Simulation summary

1. low-density a-InGaZnO4 model with ρ = 5.53 g·cm⁻³, O vacancy (charge +1; the missing O was bonded to 2 In and 1 Ga; nearest metals In at 1.9 Å, In at 2.2 Å, Ga at 2.9 Å, Ga at 3.2 Å and Zn at 3.2 Å): DFT-r2SCAN (remark: not checked against measurements; a learned potential made the glass; this form is never the stable one in HSE06) standard deviation of the complete electron paramagnetic resonance line shape from hyperfine coupling to indium, gallium and hydrogen nuclei 306.8 mT, standard deviation of the complete electron paramagnetic resonance line shape from hyperfine coupling to all indium, gallium and hydrogen nuclei but the single largest contributor 164.9 mT, normalized participation ratio of the spin density (~170-atom cell) 0.052